crystal & space group & system & observed & functional & remark & γ$_{surf}$ [J/m^2] \\
\hline
PdNiSi & P3m1 & (11$\bar{2}$0)-oriented surface, film 4.0 angstroms in thickness & - & LDA & doubtful: it includes the strain energy of another functional's geometry & 2.02 \\
WSiC$_2$ & P3m1 & (11$\bar{2}$0)-oriented surface, film 7.7 angstroms in thickness & - & PET-OMat-S (machine-learned potential) & - & 1.85 \\
Th$_2$SiGe & Pmc2$_1$ & (0 1 0)-oriented surface, film 5.9 angstroms in thickness & - & PBEsol & - & 1.53 \\
chromium (Cr) & Im$\bar{3}$m & (0 0 1)-oriented surface, film 10.0 angstroms in thickness & Cr (Im-3m): mean surface energy 2.3 J/m² (at the melting point) & RPBE & doubtful: it includes the strain energy of another functional's geometry & 3.43 \\
SrF2 & Pnma & (010) surface, 5.7 Å film & SrF2 (fluorite, Fm-3m): surface energy 0.26 J/m² (controlled cleavage) & LDA & doubtful: it includes the strain energy of another functional's geometry & 0.95 \\
Nb$_3$CN$_2$ & Amm2 & (0 1 0)-oriented surface, film 13.7 angstroms in thickness & - & r²SCAN & - & 3.23 \\
CoAg2Cu & P4mm & (110) surface, 5.8 Å film & - & PBEsol & - & 1.42 \\
ScTlS$_2$ & P6$_3$/mmc & (11$\bar{2}$0)-oriented surface, film 9.5 angstroms in thickness & - & r²SCAN & doubtful: it includes the strain energy of another functional's geometry & 0.64 \\
HfZr$_2$N$_3$ & P$\bar{3}$m1 & (10$\bar{1}$0)-oriented surface, film 8.3 angstroms in thickness & - & PBEsol & - & 2.84 \\
Ta2RuCo & P4/mmm & (110) surface, 4.3 Å film & - & PBEsol & - & 2.37 \\
tantalum phosphide (TaP) & P$\bar{6}$m2 & (11$\bar{2}$0)-oriented surface, film 9.9 angstroms in thickness & - & PBEsol & - & 2.88 \\
TiRuSi & Pnma & (001) surface, 7.2 Å film & - & PET-OMAD-S (machine-learned potential) & - & 2.40 \\